First-principles data

## LiSbF4 (P213), (110) surface, ending in SbF over F
r2SCAN results
E_surf: 0.36 J/m2

## KLi4NbO5 (P-1), v_K defect
r2SCAN with HSE06 band edges results
remark: further charges may be stable
transition level ε(0/1-) measured from the VBM: 1.20 eV
transition level ε(0/1-) measured down from the CBM: 4.40 eV

## MgHg2Cd2Te5 (I-4m2), Cd vacancy, in the growth that favours it most
r2SCAN+rVV10 with HSE06 band edges results
remark: further charges may be stable
defect formation energy of the +4 charge state for E_F at the valence band edge: 2.15 eV
defect formation energy of the +3 charge state for E_F at the valence band edge: 1.71 eV
defect formation energy of the +2 charge state for E_F at the valence band edge: 1.56 eV
defect formation energy of the +1 charge state for E_F at the valence band edge: 2.11 eV
defect formation energy of the 0 charge state for E_F at the valence band edge: 1.89 eV
defect formation energy of the -2 charge state for E_F at the valence band edge: 2.28 eV

## ordered Sr0.8Ca0.2O (I4/m), Cl_O defect, 2b position, fractional coordinates 0, 0, 0.5
HSE06 results
remark: further charges may be stable
transition level ε(1+/0) measured from the VBM: 4.87 eV
transition level ε(1+/0) measured down from the CBM: 0.02 eV

## Sr3Se2S(103) slab (Immm), Sr3Se2S termination above Sr3Se2S, from the bulk band edges
r2SCAN+rVV10 results
VBM depth below vacuum: 4.78 eV

## Cu2HfSe3 (C2/m), Hf_Cu defect, Wyckoff position 4i (0.04, 0, 0.16)
HSE06 results
remark: further charges may be stable
transition level ε(3+/2+) measured from the VBM: 0.51 eV
transition level ε(3+/2+) measured down from the CBM: 0.76 eV
transition level ε(2+/1+) measured from the VBM: 0.74 eV
transition level ε(2+/1+) measured down from the CBM: 0.53 eV

## CaInI4 (C2/m)
r2SCAN+rVV10 results
E_f: -1.16 eV/atom

## LaSi (Cmcm), (010) surface, ending in La over 2 Si
r2SCAN results
vacuum work function: 2.03 eV

## BaYPd2As2 (P-3m1), (0001) surface, ending in half a plane of Ba over PdAs
r2SCAN results
tensile surface stress τ averaged over in-plane directions: 0.5 N/m

## TaS3(100) slab (C2/m), 2 S termination above 2 S and 2 S
r2SCAN+rVV10 results
vacuum work function: 4.69 eV

## Ca3MnN3(010) slab (Cmcm), Ca termination above 2 Ca, from the bulk band edges
r2SCAN results
remark: The ionisation energy lies outside the usual range, so it may be wrong
electron affinity (EA): 1.22 eV

## Sc2Mg2CuAu2Zn(001) slab (P-4m2), half a layer of AuZn termination above ScMg
r2SCAN results
vacuum work function: 4.10 eV